Computed values

A Zn atom (bonded to 5 O at 1.92 to 2.47 Å) in amorphous Ga-Zn oxide (Ga:Zn = 1:1) (defect-free, quenched sample 7) was studied in r²SCAN with semicore states (remark: such values missed their lab check; a learned potential made the glass), where its QCC C_Q for Zn-67 equals -28.9 MHz.
Within PBE0-D3(BJ)//ωB97X-D3(BJ), the gas-phase dissociation Ti(NHMe)(NMe2)3 → Ti(NMe2)3 + NHMe (remark: not checked against measurements) is found to have a dissociation energy at 0 K of 3.45 eV.
Within r²SCAN+rVV10, the reaction O-WCl3(OH)* + H2O → O-WCl2(OH)2* + HCl (co-reactant's ligand exchange; following O-H* + WCl5 → O-WCl4* + HCl and then O-WCl4* + H2O → O-WCl3(OH)* + HCl; the grafted W is bonded to one O and one OH of the surface) on α-cristobalite SiO2(101) with 4.9 single silanols per nm² (1.63 nm² cell) is found to have a lower bound on the magnitude of the imaginary frequency at the transition state of 42 cm-1.
polar orthorhombic (Pca21) HfO2 with Sc on 6.25% of the cation sites and Mo on 3.12% of the cation sites (stress-free, one quasi-random Hf29Sc2MoO64 cell) was studied in HSE, where its ⟨ε^S⟩, static relative permittivity equals 22.4, its static dielectric constant for E ∥ a (long axis), clamped cell equals 18.9, its static dielectric constant along b at fixed strain equals 24.2 and its polar-axis (c) static dielectric constant, strain-clamped equals 24.1.
the transition state of the gas-phase ligand exchange Rh(Me-amd)(CO)2 + Al(CH3)3 → Rh(CH3)(CO)2 + Al(Me-amd)(CH3)2 (singlet path, step 1 of 2; Me-amd: N,N'-dimethylacetamidinate) was studied in ωB97X-D3(BJ), where its d(Al–N) for the bond formed by the reaction equals 1.99 Å and its bond order (Mayer) of the Al–N bond formed on going from reactants to products equals 0.46.
Within HSE, a Ga dangling bond (backed by three N) with Mg in place of the Ga near the interface of HfO2 on GaN(0001) (0.7 Å inside GaN from interface 1, HfO$_{2}$/GaN on the (0001) Ga face) (remark: one site in one model; a hybrid's energy for a metal is a doubtful reference; not checked against measurements) is found to have a passivation reaction energy (negative if exothermic) exchanging atoms with hcp Mg and α-Ga (Fermi level at mid-gap of GaN) of -0.54 eV.
Within PBEsol on r²SCAN geometries, vacancy-assisted beryllium migration in Si1 Ti1 (Pnma, No. 62) (Si-site substitution plus Si vacancy, b < c < a cell convention) (remark: not checked against measurements) is found to have a vacancy–solute binding energy, positive for attraction of -0.08 eV.
Within RPBE ΔSCF on r²SCAN+rVV10 geometries, a Mo atom (bonded to O and 4 Cl, and to 2 Si and Ti of the surface) of intact adsorbed MoOCl4 on bare C54-TiSi2(001) (coverage 0.64 per nm²) (remark: its lab check passed, but had no case like this; the thin slab distorts; the surface is metastable, as it has a lower form; partly dissociated, with a bond stretched by over 18%; its calibration, in a metal, may not carry over; at best metastable, as a reacted form is lower; about the mean of a spin-split line; less sure for a transition metal in a compound) is found to have a Mo 3d5/2 binding energy (referenced to the Fermi level, calibrated to one measured line) of 228.40 eV.
Within transition-state theory on RPBE//r²SCAN+rVV10, the ligand transfer F* + AlCl(CH3)2 → CH3* + AlFCl(CH3), which hands CH3 to the added Zn atom (originally bonded to 5 F) on ZnF2(110) with one added ZnF2 unit (1.65 nm² cell) (remark: r2SCAN+rVV10 missed its lab check on barriers; a higher saddle may lie on the way; a surface atom is also pulled from its site) is found to have a log10 of the first-order rate constant in s⁻¹ for reaction of the adsorbed reactant at 150 °C of 10.6, a log10 of the first-order rate constant in s⁻¹ for reaction of the adsorbed reactant at 250 °C of 11.0 and a log10 of the first-order rate constant in s⁻¹ for reaction of the adsorbed reactant at 350 °C of 11.3.
a bilayer of PtSSe (Se-Pt-S from the bottom) on H-MoTe2 in AbA BcA stacking (stacking sequence read from the bottom up, capital letters denote anions, lattice-matched by strain) was studied in optB86b-vdW (remark: not checked against measurements), where its potential step ΔV (upper minus lower vacuum) equals -958.1 mV, its interlayer shear mode of rigid layers equals 17.2 cm-1 and its interlayer breathing frequency ω$_{LB}$ in the rigid-layer model equals 24.9 cm-1.
Within r²SCAN + transition-state theory, an O vacancy holding two H in amorphous Ga-Zn oxide (Ga:Zn = 5:1) (mean over sites) (remark: a learned potential made the glass; not checked against measurements) is found to have a decimal logarithm of the per-second rate of the lowest-barrier step from two metal-bonded H to H$_{2}$ at 100 °C, charge 0 of -3.9, a decimal logarithm of the per-second rate of the lowest-barrier step from two metal-bonded H to H$_{2}$ at 250 °C, charge 0 of 0.9 and a decimal logarithm of the per-second rate of the lowest-barrier step from two metal-bonded H to H$_{2}$ at 400 °C, charge 0 of 3.7.
A surface O atom (bonded to 3 Zr, and to O of the adsorbate; 0.6 Å below the adsorbate-free surface's top heavy atom) beside adsorbed atomic O on clean ($\bar{1}$11)-oriented monoclinic ZrO$_{2}$ surface (adsorption density 0.75 nm⁻²) was studied in HSE06 ΔSCF on r²SCAN+rVV10 geometries (remark: its lab check passed, but had no case like this; less sure, as electrons probably drifted into a level that the hole pulls down), where its O 1s binding energy (referenced to the vacuum level of the adsorbate-free surface, calibrated to one measured line) equals 537.67 eV and its XPS chemical shift of O 1s from the substrate component equals 2.50 eV.